compound & case & functional & remark & result \\
\hline
cleavage of the Ga–O bond by H3PO4 in water for the GaF2(H2O)-OGa(OH)2(H2O) cluster model of Ga2O3 & 3 extra explicit H2O, [etchant] = 1 M, incoming ligand coordinates to the metal first & LC-ωPBE-D3(BJ)/SMD//B3LYP-D4 & this method missed its lab check; the metal has fewer neighbors than in many solids, so may react far more easily than its film; the metal may hold too few waters; ωB97M-V's barriers on metals are below measured ones; forms with a further bridge, which can be much lower, were left out & ΔG‡(25 °C, largest rise from reactants or any earlier minimum) 40.9 kJ/mol; per-bond log10 TST rate (rate in s⁻¹) for 1 M etchant at T = 25 °C 5.6 \\
breaking of the Si-N bond in a cluster model of SiCN, Si(OH)3-NHCH3, on reaction with OH⁻ in the aqueous phase & plus 3 explicit H2O, etchant conc. 1 M, proceeding associatively on a path other than the lowest found & DLPNO-CCSD(T)/CBS//B3LYP-D4 plus ωB97M-V/SMD solvation & this method missed its lab check; ωB97M-V's Si-N barriers are far below those from measured etch rates & ΔG‡(25 °C, largest rise from reactants or any earlier minimum) 56.9 kJ/mol \\
Mo-O cleavage by aqueous acetic acid in a MoO2(OH)-OMoO2OH cluster representing MoO3 & pathway other than the lowest located, new ligand first coordinates at the metal center, 3 additional waters treated explicitly, 1 molar etchant & LC-ωPBE-D3(BJ)/SMD//B3LYP-D4 & this method missed its lab check; the metal has fewer neighbors than in many solids, so may react far more easily than its film; the metal may hold too few waters; ωB97M-V's barriers on metals are below measured ones; forms with a further bridge, which can be much lower, were left out & ΔG‡(25 °C, largest rise from reactants or any earlier minimum) 60.5 kJ/mol \\
rupture of the Si–N bond of Si(OH)3-NHSiH3 (a molecular model of silicon nitride) by a water molecule aided by the H2PO4⁻ anion under aqueous conditions & plus 3 explicit H2O, etchant conc. 1 M, proceeding associatively on a path other than the lowest found & ωB97M-V/SMD//B3LYP-D4 & this method missed its lab check; ωB97M-V's Si-N barriers are far below those from measured etch rates & ΔG‡(25 °C, largest rise from reactants or any earlier minimum) 62.6 kJ/mol \\
aqueous cleavage of the Si-O bond of Si(OH)2-O in the ring Si(OH)2O(Si(OH)2O)3 (a cluster model of SiO2) by water (helped by H3PO4) & explicit solvation by 3 further H2O, 1 mol dm⁻³ etchant, by an associative mechanism & LC-ωPBE-D3(BJ)/SMD//B3LYP-D4 & this method missed its lab check & ΔG‡(25 °C, largest rise from reactants or any earlier minimum) 74.6 kJ/mol; per-bond log10 TST rate (rate in s⁻¹) for 1 M etchant at T = 25 °C -0.3 \\
HF-promoted Si–N hydrolysis of the silicon nitride model cluster Si(OH)3-NHSiH3 in water & explicit solvation by 3 further H2O, 1 mol dm⁻³ etchant, by an associative mechanism & r2SCAN-D4/SMD//B3LYP-D4 & this method missed its lab check; ωB97M-V's Si-N barriers are far below those from measured etch rates & largest free energy barrier at 25 °C measured from the reactants or any preceding on- or off-pathway minimum 54.2 kJ/mol; per-bond log10 TST rate (rate in s⁻¹) for 1 M etchant at T = 25 °C 3.3 \\
Si–N bond cleavage by H2O in the hydrogen-rich nitride or polysilazane cluster model SiH(NH2)2-NHSiH3 in aqueous solution & associative mechanism, in pure water, 3 extra water molecules treated explicitly & LC-ωPBE-D3(BJ)/SMD//B3LYP-D4 & this method missed its lab check; ωB97M-V's Si-N barriers are far below those from measured etch rates & ΔG‡(25 °C, largest rise from reactants or any earlier minimum) 70.8 kJ/mol; common logarithm of the transition-state theory (TST) rate per bond per second in pure water at 25 °C 0.4 \\
the aqueous cleavage of the B-O bond of B(OH)2-OSi(OH)3 (a cluster model of borosilicate glass) by water & 3 further explicit waters, in pure water, associative path & ωB97M-V/C-PCM//B3LYP-D4 & this method missed its lab check & ΔG‡(25 °C, largest rise from reactants or any earlier minimum) 59.0 kJ/mol; common logarithm of the transition-state theory (TST) rate per bond per second in pure water at 25 °C 2.5 \\